Computed values

- γ-gallium selenide (R3m, rhombohedral): r2SCAN with independent particles and HSE06's gap spread of the onset of absorption between polarisations 1.38 eV, electronic permittivity by independent particles 7.32, limiting solar efficiency of a film 500 nm thick 17.5 %, absorption coefficient at 589 nm 1.05 per μm [experiment: GaSe (phase not stated): electronic permittivity 7.443 (high frequency)]
- HoCuO₃ (Pbcm, orthorhombic): r2SCAN+U with independent particles and r2SCAN+U's gap spread of the onset of absorption between polarisations 0.01 eV, electronic permittivity by independent particles 7.27, absorption coefficient at 589 nm 37.10 per μm, limiting solar efficiency of a film 30 nm thick 15.7 %
- ZnGaAlSiAs₄ (I-4, tetragonal), gap: own, wavelength: 589, thickness: 500: r2SCAN with independent particles and HSEsol's gap spread of the onset of absorption between polarisations 0.07 eV, absorption coefficient at 589 nm 0.12 per μm, limiting solar efficiency of a film 500 nm thick 14.4 %, electronic permittivity by independent particles 9.83
- TaW₁₂ReS₂₈ (Pm, monoclinic): r2SCAN with independent particles and HSE06's gap spread of the onset of absorption between polarisations 0.57 eV, electronic permittivity by independent particles 10.78, limiting solar efficiency of a film 500 nm thick 11.3 %, absorption coefficient at 589 nm 0.13 per μm
- Ba₂CuO₃ (C2/m, monoclinic): r2SCAN+U with independent particles and r2SCAN+U's gap spread of the onset of absorption between polarisations 1.63 eV, electronic permittivity by independent particles 9.83, absorption coefficient at 589 nm 4.26 per μm
- Cu₆Ge₂HI₇ (P3m1, trigonal): r2SCAN with independent particles and HSE06's gap spread of the onset of absorption between polarisations 1.74 eV, electronic permittivity by independent particles 6.37, limiting solar efficiency of a film 500 nm thick 24.8 %, absorption coefficient at 589 nm 1.58 per μm
- Al3NbO6 (P63/mmc): r2SCAN+rVV10 with independent particles and HSE06's gap spread of the onset of absorption between polarisations 0.69 eV, electronic permittivity by independent particles 5.06, limiting solar efficiency of a film 500 nm thick 6.0 %, absorption coefficient at 589 nm 0.00 per μm
- YZr₂Pt₂AuSb₄ (I-42d, tetragonal): r2SCAN with independent particles and HSE06's gap spread of the onset of absorption between polarisations 0.02 eV, electronic permittivity by independent particles 25.22, limiting solar efficiency of a film 30 nm thick 14.5 %, absorption coefficient at 589 nm 69.59 per μm
- ZrMo6S8 (P1), gap: G0W0, wavelength: 589, thickness: 100: r2SCAN with independent particles and G0W0's gap spread of the onset of absorption between polarisations 0.02 eV, absorption coefficient at 589 nm 34.58 per μm, limiting solar efficiency of a film 100 nm thick 24.0 %, electronic permittivity by independent particles 17.91
- SmCuO₃ (Pnma, orthorhombic): r2SCAN+U with independent particles and r2SCAN+U's gap spread of the onset of absorption between polarisations 0.13 eV, electronic permittivity by independent particles 9.71, absorption coefficient at 589 nm 26.50 per μm, limiting solar efficiency of a film 30 nm thick 5.8 %
- LaAgTi2O6 (Cmmm), gap: own, wavelength: 589, thickness: 500: r2SCAN with independent particles and r2SCANh's gap spread of the onset of absorption between polarisations 0.44 eV, absorption coefficient at 589 nm 0.00 per μm, limiting solar efficiency of a film 500 nm thick 2.4 %, electronic permittivity by independent particles 5.70, Abbe number 16.4
- YCuO₃ (Pnma, orthorhombic): r2SCAN+U with independent particles and r2SCAN+U's gap spread of the onset of absorption between polarisations 0.18 eV, electronic permittivity by independent particles 9.27, absorption coefficient at 589 nm 26.16 per μm, limiting solar efficiency of a film 30 nm thick 8.4 %
- ordered Cd₀.₅Zn₀.₅Te (I-42d, tetragonal): r2SCAN+rVV10 with independent particles and HSE06's gap spread of the onset of absorption between polarisations 0.02 eV, electronic permittivity by independent particles 7.36, limiting solar efficiency of a film 500 nm thick 23.3 %, absorption coefficient at 589 nm 2.73 per μm
- NaPrS₂ (P4/mmm, tetragonal): r2SCAN+rVV10 with independent particles and HSE06's gap spread of the onset of absorption between polarisations 0.55 eV, electronic permittivity by independent particles 5.58, limiting solar efficiency of a film 500 nm thick 5.5 %, absorption coefficient at 589 nm 0.13 per μm
- ZnGe₄Se₅ (R3m, rhombohedral): r2SCAN with independent particles and HSE06's gap spread of the onset of absorption between polarisations 0.00 eV, electronic permittivity by independent particles 16.39, limiting solar efficiency of a film 30 nm thick 14.3 %, absorption coefficient at 589 nm 26.85 per μm
- Mg₂HgTe₃ (Cc, monoclinic): r2SCAN+rVV10 with independent particles and HSE06's gap spread of the onset of absorption between polarisations 0.03 eV, electronic permittivity by independent particles 6.59, limiting solar efficiency of a film 500 nm thick 19.9 %, absorption coefficient at 589 nm 0.91 per μm